{"formula": "Hf0.5Zr0.5O2/SiO2 bilayer on (001) silicon", "case": "Si atom (bonded to 4 O at 1.59 to 1.69 Å; 2.5 Å from the defect's centre; 0.9 Å into the amorphous SiO2 from the SiO2/Hf0.5Zr0.5O2 interface nearest the channel's lower face) at interstitial H (charge -1; 1.6 Å into the amorphous Hf0.5Zr0.5O2 from the SiO2/Hf0.5Zr0.5O2 interface nearest the channel's lower face) in a stack", "xc": "HSE06 ΔSCF", "remark": "atoms' shifts narrowly missed their lab check; one small model of the interface; includes a wider rearrangement of the stack; the frozen core made Si's shifts 12% too large in test molecules; includes this model's interface dipole", "binding-energy shift of the Si 2p photoemission line from its mean position in the defect-free Si interior [eV]": 3.72}
{"formula": "SiO2 on 4H-SiC(11-20)", "case": "Si atom (bonded to 3 O at 1.62 to 1.64 Å and 1 Si at 2.52 Å; 1.4 Å from the defect's centre; 3.1 Å into the amorphous SiO2 from the interface) at an O vacancy (charge 0; 2.2 Å into the amorphous SiO2 from the interface) in a stack", "xc": "HSE06 ΔSCF", "remark": "atoms' shifts narrowly missed their lab check; one small model of the interface; the frozen core made Si's shifts 12% too large in test molecules", "Si 2p core-level shift relative to the same atom in the defect-free structure [eV]": -0.62}
{"formula": "SiO2/Si(001) interface", "case": "Si atom (bonded to 3 Si at 2.31 to 2.34 Å and 1 In at 2.52 Å; bonded to the added In; 5.2 Å into the Si from the interface) at In on Si's site with added H (charge 0; 3.2 Å into the Si from the interface) in a stack", "xc": "HSE06 ΔSCF", "remark": "atoms' shifts narrowly missed their lab check; one small model of the interface; the frozen core made Si's shifts 12% too large in test molecules", "binding-energy shift of the Si 2p photoemission line from its mean position in the defect-free Si interior [eV]": -0.42}
{"formula": "HfO2/SiO2/Si0.75Ge0.25(001) (channel strained to Si)", "case": "Si atom (bonded to 1 O at 1.61 Å, 1 Cl at 2.06 Å and 2 Ge at 2.36 Å; bonded to the added Cl; 0.4 Å into the Si0.75Ge0.25 from the Si0.75Ge0.25/SiO2 interface at the channel's lower face) at a Si dangling bond (backed by two Ge and one O) with added Cl (charge 0; 0.5 Å into the amorphous SiO2 from the Si0.75Ge0.25/SiO2 interface at the channel's lower face) in a stack", "xc": "r²SCAN ΔSCF on HSE06 geometries", "remark": "atoms' shifts narrowly missed their lab check; one small model of the interface; the alloy is an ordered stand-in; the frozen core made Si's shifts 12% too large in test molecules", "Si 2p XPS chemical shift relative to the average binding energy inside defect-free Si0.75Ge0.25 [eV]": 1.79}
{"formula": "layer of (100)-oriented o-Hf0.5Zr0.5O2 with an amorphous SiO2 underlayer", "case": "Si atom (bonded to 4 O at 1.56 to 1.69 Å; 2.9 Å from the defect's centre; 1.0 Å into the amorphous SiO2 from the interface) at an O vacancy with added Cl (charge +1; 0.1 Å into the amorphous SiO2 from the interface) in a stack", "xc": "r²SCAN ΔSCF on HSE06 geometries", "remark": "atoms' shifts narrowly missed their lab check; one small model of the interface; the alloy is an ordered stand-in; the frozen core made Si's shifts 12% too large in test molecules", "Si 2p chemical shift from the average binding energy in the bulk-like region of the amorphous SiO2 in the absence of the defect [eV]": 0.38}
{"formula": "coherent epitaxial Si0.5Ge0.5 film on Si(001)", "case": "Si atom (bonded to 4 Si at 2.34 to 2.60 Å; 2.1 Å from the defect's centre; 7.7 Å into the Si0.5Ge0.5 from the other interface) at a Ge vacancy (charge -2; 7.8 Å into the Si0.5Ge0.5 from the interface) in a stack", "xc": "PBEsol ΔSCF on HSE06 geometries", "remark": "atoms' shifts narrowly missed their lab check; one small model of the interface; the frozen core made Si's shifts 12% too large in test molecules", "Si 2p core-level shift relative to the same atom in the defect-free structure [eV]": -0.59, "contribution of initial-state effects to the silicon 2p XPS shift compared with the same atom without the defect [eV]": -0.43, "contribution of final-state screening to the silicon 2p XPS shift compared with the same atom without the defect [eV]": -0.16}